Compound  Symmetry  Case  Theory  Result
SnSi5  P3m1  point defect Ge_Si (site 5 of 10), 1 out of 30  r²SCAN  D(E) averaged from about 0.4 eV below to about 0.4 eV above E_F 0.082 states/eV per atom
CuAgSn8  C222  -  PBEsol  D(E) averaged from about 0.4 eV below to about 0.4 eV above E_F 0.442 states/eV per atom; highest zone-center phonon frequency of the computed cell 158.1 1/cm; mixing enthalpy with respect to Ccce AgSn4 and Ccce CuSn4 0.630 meV atom⁻¹